Calculated properties

At the DFT-r2SCAN level, Zr2B (I4/m) shows a shear elastic modulus of 59 GPa and a modulus of elasticity in tension of 155 GPa.
At the r²SCAN+rVV10 level, Lu4AlN3 (P63/mmc) shows a shear elastic modulus of 104 GPa and a modulus of elasticity in tension of 248 GPa.
At the DFT-r2SCAN level, Zr3CTe (Cmcm) shows a shear elastic modulus of 72 GPa and a modulus of elasticity in tension of 182 GPa.
At the DFT-r2SCAN level, CuPtPSe2 (Cmc21) shows a shear elastic modulus of 44 GPa and a modulus of elasticity in tension of 118 GPa.
At the DFT-r2SCAN level, BaCdO2 (Pnma) shows a shear elastic modulus of 40 GPa and a modulus of elasticity in tension of 105 GPa.
At the r²SCAN+rVV10 level, AgRhTe4 (P21/c) shows a shear elastic modulus of 34 GPa and a modulus of elasticity in tension of 88 GPa.
According to DFT-r2SCAN, Al2Te2Se (Imm2) has a shear elastic modulus of 17 GPa and a modulus of elasticity in tension of 43 GPa.
According to DFT-r2SCAN, CaLaSn2 (Pmmn) has a shear elastic modulus of 31 GPa and a modulus of elasticity in tension of 77 GPa.